When an ordered monolayer of the phosphonic acid C11H25O4P (R-PO(OH)2 → RPO3H* + ½ H2, R = 11-hydroxyundecyl) on uncoated TiN(100) substrate (packing density 3.2 molecules/nm², 2 per supercell) is calculated with rev-vdW-DF2 (remark: this kind of calculation missed its lab check; such tilts were far too large), the average chain tilt angle with respect to the surface normal is 56.5 °.
We ran rev-vdW-DF2 on an ordered monolayer of the phosphonic acid C4H11O3P (R-PO(OH)2 → RPO3H* + H*, R = butyl, H* on a surface anion) on bare rutile GeO2(110) (4.2 molecules per nm², 3 per cell) (remark: this kind of calculation missed its lab check; sensitive to the slab's thickness; such tilts were far too large; not every molecule is bonded to the surface; protons moved, so the layer isn't quite the equation's product) and found that its average chain tilt angle with respect to the surface normal is 52 °.